Calculations on a-La0.55Al0.45O0.96N0.36 with r2SCAN+rVV10 (remark: a learned potential made the glass) yield a mass density (ρ) of 5.146 g cm⁻³, a Young's modulus of 93.076 GPa, an average cation coordination number of 5.268, a bond length averaged over all bonds of 2.263 angstrom and a formation energy E_f of -2.905 eV per atom.
Calculations on a-Si26Te74 (at.%) with r2SCAN+rVV10 (remark: a learned potential made the glass) yield a harmonic specific heat at 500 K of 0.239 J g⁻¹ K⁻¹ and a harmonic specific heat at 600 K of 0.241 J g⁻¹ K⁻¹.